Calculated properties

When a Ge atom occupying a Si lattice site in orthorhombic BaSi2 (space group Pnma) (4c position, (x, y, z) = (0.41, 0.25, 0.59), growth chemical potentials minimizing the defect's E_form) is calculated with r2SCAN with HSE06 band edges, the formation energy with Fermi level at valence band top (charge +2) is 0.35 eV, the formation energy with Fermi level at valence band top (charge +1) is 0.09 eV, the formation energy with Fermi level at valence band top (charge 0) is 0.06 eV and the formation energy with Fermi level at valence band top (charge -1) is 1.53 eV.